First-principles data

r2SCAN meta-GGA run on orthorhombic ScTi2N3 (Immm, orthorhombic), single aluminum impurity atom (remark: it replaces Sc; with a chemical potential of -3.35 eV for the replaced atom) finished: enthalpy of solution from the pure element = -1.20 eV
r2SCAN meta-GGA run on Mn4Al11 (P-1), dilute Sn solute (remark: it replaces Al; with a chemical potential of -0.1 eV for the replaced atom) finished: enthalpy of solution from the pure element = 0.99 eV
r2SCAN meta-GGA run on W (Pm-3n), dilute Ag solute (remark: it replaces W) finished: enthalpy of solution from the pure element = 2.22 eV, volume change of the host lattice = -0.8 Å³ per solute atom, vacancy–solute binding energy at the most strongly binding neighbor site = 0.42 eV
r2SCAN meta-GGA run on Sc2Ru5GaSi2 (P4/mbm), dilute Ir solute (remark: it replaces Ru; with a chemical potential of -0.24 eV for the replaced atom) finished: enthalpy of solution from the pure element = -0.97 eV
r2SCAN meta-GGA run on tetragonal Hf2Ga (I4/mcm, tetragonal), single copper impurity atom (remark: it replaces Ga; with a chemical potential of -1.4 eV for the replaced atom) finished: enthalpy of solution from the pure element = -0.03 eV
r2SCAN meta-GGA run on δ-WN (P-6m2, hexagonal), dilute Sc_W (remark: with a chemical potential of 0.0 eV for the replaced atom) finished: enthalpy of solution from the pure element = -4.94 eV
r2SCAN+rVV10 run on Y5In2Bi2 (Cmce), dilute Ir solute (remark: it replaces In; with a chemical potential of -1.31 eV for the replaced atom) finished: enthalpy of solution from the pure element = -1.88 eV
r2SCAN meta-GGA run on tetragonal ordered Hf0.5Ti0.5N (P4/mmm, tetragonal), single aluminum impurity atom (remark: it replaces Ti; with a chemical potential of -2.13 eV for the replaced atom) finished: enthalpy of solution from the pure element = -0.42 eV
r2SCAN meta-GGA run on kagome Fe3Sn2 (R-3m), dilute Cu solute (remark: it replaces Fe; with a chemical potential of 0.0 eV for the replaced atom) finished: enthalpy of solution from the pure element = 0.13 eV
r2SCAN+rVV10 run on HfTe5 (Cmcm), dilute As solute (remark: it replaces Te; with a chemical potential of -0.03 eV for the replaced atom) finished: enthalpy of solution from the pure element = 0.26 eV
r2SCAN meta-GGA run on hexagonal Ti6Si2B (P-62m, hexagonal), single yttrium impurity atom (remark: it replaces Ti; with a chemical potential of -0.11 eV for the replaced atom) finished: enthalpy of solution from the pure element = 1.65 eV
r2SCAN meta-GGA run on hexagonal AlTi4N3 (P63/mmc, hexagonal), single scandium impurity atom (remark: it replaces Ti; with a chemical potential of -1.04 eV for the replaced atom) finished: enthalpy of solution from the pure element = -1.29 eV
r2SCAN+rVV10 run on rock-salt SnTe (Fm-3m), dilute Co solute (remark: it replaces Sn; with a chemical potential of -0.49 eV for the replaced atom) finished: enthalpy of solution from the pure element = 0.96 eV
r2SCAN meta-GGA run on tetragonal Sc2Rh5ZnB2 (P4/mbm, tetragonal), single niobium impurity atom (remark: it replaces Sc; with a chemical potential of -2.9 eV for the replaced atom) finished: enthalpy of solution from the pure element = -1.43 eV
r2SCAN meta-GGA run on orthorhombic AgAu2 (Immm, orthorhombic), single aluminum impurity atom (remark: it replaces Ag; with a chemical potential of -0.12 eV for the replaced atom) finished: enthalpy of solution from the pure element = -0.59 eV
r2SCAN meta-GGA run on tetragonal LaFe9Si4 (I4/mcm, tetragonal), single silver impurity atom (remark: it replaces Fe; with a chemical potential of -0.16 eV for the replaced atom) finished: enthalpy of solution from the pure element = 1.01 eV